compound; case; functional; remark; energy of the segregated solute minus that of the solute on a substitutional site in bulk Rh [eV]
Zn at the Σ5 (210)[001] symmetric tilt grain boundary in fcc Rh; substituting for Rh 3.7 Å from the boundary plane, one solute atom per 0.81 nm²; r2SCAN; this method missed its lab check; -0.10